Computed values

crystal; system; functional; shortest distance from the molecule's N to the surface's W [Å]; maximum fractional increase in the molecule's Si-N bond length upon adsorption [%]; net QTAIM (Bader) charge of the adsorbed species [e]
clean W(110); bis(dimethylamino)dimethylsilane adsorbed, 1.13 nm² supercell; r²SCAN+rVV10; 2.38; 5; -0.11